Computed values

Formula & Symmetry & System & Theory & Remark & Result \\
\hline
tetragonal YRuSn3 & I4mm & - & r2SCAN+SOC & - & DOS near E_F (about ±0.2 eV) 0.379 states/eV per atom \\
tetragonal Ca6GaAl & I4/mmm & - & MACE-MPA-0 (machine-learned potential) & without LO-TO splitting & highest optical phonon frequency at Γ 193 cm⁻¹ \\
trigonal Rh3NiAl6 & P3m1 & (11-20)-oriented surface, 4.1 Å thick film & PET-OMat-S (machine-learned potential) & - & surface energy per unit area 1.5 J/m2 \\
trigonal InGa5P3As3 & P3m1 & Pb(In) center, 1 in every 4 substituted & BEEF-vdW & doubtful & total spin magnetic moment of the cell 0.334 Bohr magnetons; max. atomic spin moment m_s 0.036 Bohr magnetons \\